[r²SCAN] (112) tetragonal MgPt5Ge surface (P4/mmm, no. 123), 2 Pt termination above MgPtGe: change in distance of the outermost Pt atoms from the slab midplane on relaxation = -0.08 Å
[r2SCAN with HSE06 band edges] ZnAl2Se4 (I-4), Sm on Zn's site: number of unpaired spins in the +1 charge state (4f electrons not counted) = 0.00, number of unpaired spins in the 0 charge state (4f electrons not counted) = 1, number of unpaired spins in the -1 charge state (4f electrons not counted) = 0.00
[r²SCAN] orthorhombic FeCo2Ge2 (Pmma, no. 51), neutral Ge monovacancy, site 2f at 0.25 0.5 0.8, Ge-rich (remark: ends as Co on Ge's site beside a vacancy of Co): formation energy before relaxation = 2.49 eV, Δμ_tot = 4.4 μB
[r2SCAN with HSE06 band edges] stannite Cu2HgGeS4 (I-42m), F on S's site, in the growth that favours it most: formation energy (EF = Eg/2) = 0.96 eV
[HSE06] germanium, substitutional Al dopant adjacent to a substitutional P dopant: Eb for Fermi level at the valence band maximum (> 0 is attractive) = 0.67 eV, Eb for Fermi level in the middle of the gap (> 0 is attractive) = 0.67 eV, Eb for Fermi level at the conduction band minimum (> 0 is attractive) = 0.67 eV, Eb for neutral pair from neutral constituents (> 0 is attractive) = 1.42 eV
[r2SCAN+rVV10 with HSE06 band edges] trigonal CaZn2Sb2 (P-3m1, no. 164), Li-for-Zn substitution, in the growth that favours it most (remark: Its formation energy is below zero at every Fermi level, so either the crystal takes up this defect in bulk, or a competing phase that would limit it isn't listed): formation energy (EF = Eg/2) = -0.37 eV
[r²SCAN] TaON (C2/m), N and O on each other's sites, charge: 0: site-exchange energy for two neighboring atoms = 0.37 eV
[r²SCAN] Hf2RhAl3 (R-3m), (01-12) surface, ending in half a plane of Hf over 2 Al: electron work function = 3.88 eV
[r2SCAN+rVV10] rhombohedral TlEuS2 (R-3m, no. 166), dilute Hf solute (remark: it replaces Eu): enthalpy of solution at saturation = -0.45 eV, volume change ΔV = -8.7 Å³ per solute atom
[r²SCAN] (10-11) rhombohedral V2Fe3Ge2 surface (R3m, no. 160), V termination above Fe, Ge, Fe, V and Fe, from the bulk band edges: ionization potential = 3.90 eV
[r²SCAN] zinc telluride, Zn monovacancy adjacent to H at an interstitial site (remark: v_Zn–H_i(-3) is lower with its parts further apart): Eb for V(Zn)′′ + H(i)′ ⇌ (V(Zn)-H(i))′′′ (> 0 is attractive) = -0.62 eV
[r²SCAN] monoclinic hafnium(IV) oxide, Al-for-Hf substitution adjacent to a Sc-for-Hf substitution: relative energy of the most stable configuration found at 4.54 Å separation (q = -2, closest pair set to zero) = 0.03 eV
[r2SCAN with HSE06 band edges] orthorhombic FeAs4 (C222_1, no. 20), H at an interstitial site, in the growth that favours it most: formation energy at the VBM for charge state +1 = 0.55 eV, formation energy at the VBM for charge state -1 = 3.30 eV
[DD-RSH-CAM] orthorhombic yttrium oxide fluoride (Pnma, no. 62), Ni-for-Y substitution: (2-/3-) thermodynamic transition level above the valence band edge = 8.15 eV, (2-/3-) thermodynamic transition level below the conduction band edge = 0.36 eV
[r²SCAN] (010) monoclinic CsCO2N6 surface (P2_1/c, no. 14), O termination above CsN: γ_surf = 0.09 J m⁻²
[r²SCAN] (010) orthorhombic FeUSe3 surface (Cmcm, no. 63), a half layer of Fe termination above Se: change in distance of the outermost Fe atoms from the slab midplane on relaxation = -1.74 Å
[r²SCAN] TiP2O7 (Pa-3): volume per atom = 13.5 A^3/atom
[HSE06] monoclinic hafnium pyroarsenate (P2_1/c, no. 14), Nb-for-Hf substitution: (1+/0) thermodynamic transition level above the valence band edge = 4.02 eV, (1+/0) thermodynamic transition level below the conduction band edge = 2.23 eV, (0/1-) thermodynamic transition level above the valence band edge = 4.42 eV, (0/1-) thermodynamic transition level below the conduction band edge = 1.82 eV, (1-/3-) thermodynamic transition level above the valence band edge = 4.56 eV, (1-/3-) thermodynamic transition level below the conduction band edge = 1.68 eV
[r²SCAN] (101) scheelite-type LiBiF4 surface, F termination above Li: γ_surf = 0.43 J m⁻²
[r²SCAN] orthorhombic Ag2PdO2 (Immm, no. 71), neutral O monovacancy, O-rich: formation energy before relaxation = 1.95 eV, Δμ_tot = 0.0 μB
[r²SCAN] (11-1) monoclinic Mg2ZrO4 surface (C2/m, no. 12), O termination above O and Mg: occupied surface-state energy relative to the VBM = 0.30 eV, offset of the empty surface band minimum below the bulk CBM = 0.11 eV, average surface stress (fxx + fyy)/2 (positive in tension) = 1.2 N/m
[r²SCAN] (100) cubic Mn2VGe surface (Fm-3m, no. 225), 2 Mn termination above VGe and, on the other side, VGe termination above 2 Mn: γ_avg = 1.50 J m⁻², mean direction-averaged surface stress (tensile positive) = 2.2 N/m
[r²SCAN] c-diindium trioxide, C-for-O substitution adjacent to a C-for-O substitution (remark: C_O–C_O(+6) may not be converged; the host may rearrange around C_O(+4); a level of C_O–C_O may be missing): Eb for C(O)^•• + C(O)^•••• ⇌ (C(O)-C(O))^•••••• (> 0 is attractive) = -0.52 eV
[HSE06] gallium monophosphide, Cd-for-Ga substitution adjacent to a Mg-for-Ga substitution: (0/1-) thermodynamic transition level above the valence band edge = 0.07 eV, (0/1-) thermodynamic transition level below the conduction band edge = 2.16 eV, (1-/2-) thermodynamic transition level above the valence band edge = 0.48 eV, (1-/2-) thermodynamic transition level below the conduction band edge = 1.76 eV